DFT results

- theta-Al2O3, (Mg_Al + Mg_Al) complex, charge 0, spin 1, on the Al site with 6 O at a mean 1.93 Å and the Al site with 6 O at a mean 1.93 Å, about Ci symmetry, nucleus: O with 3 Al at 1.77 to 1.88 Å, 2.61 Å from the atom with the most spin, mean of 2 alike: r2SCAN on HSE06 geometries oxygen-17 quadrupole coupling constant (QCC) 3.29 MHz, atomic spin population (Voronoi partitioning) 0.067 electrons
- ferroelectric orthorhombic HfO2, point defect In_Hf, charge 0, spin 1/2, about C1 symmetry, nucleus: O with 3 Hf at 2.10 to 2.22 Å and 1 O at 2.32 Å, 2.32 Å from the atom with the most spin: r2SCAN on HSE06 geometries (remark: a lower, rearranged state exists; the electron may be partly the host's own) oxygen-17 quadrupole coupling constant (QCC) -5.41 MHz, atomic spin population (Voronoi partitioning) 0.390 electrons